Computed values

HSE06 with spin–orbit coupling run on Al0.875Ga0.125As/AlAs on GaAs(110) finished: conduction-band edge of AlAs above that of Al0.875Ga0.125As = -0.069 eV, valence-band edge of Al0.875Ga0.125As above that of AlAs = 0.077 eV, calculated Eg(Al0.875Ga0.125As) = 1.961 eV, calculated Eg(AlAs) = 1.969 eV
r2SCAN+rVV10 with HSE06 band edges run on film of Pd (100) (Fm-3m) on Ba3SiO5 (001) (I4/mcm) (remark: this method failed a lab check: a barrier's change between two metals on one substrate) finished: n-type Schottky barrier height = 3.32 eV, p-type Schottky barrier height = 1.61 eV
r2SCAN run on crystalline HfZr–a-ZrO2 interface, with 7 O/nm² at the interface (remark: a learned potential made the glass; this method failed its lab check) finished: metal gate effective work function = 3.488 eV
r2SCAN run on tellurium substitution for arsenic at the TiN(001)/In0.5Ga0.5As(001) interface, 0.72×10¹⁴ cm⁻² (remark: the reference site may not be converged; an idealized interface; this method failed its lab check on Si and Ge) finished: dopant energy at the interface relative to that in bulk In0.5Ga0.5As = -1.03 eV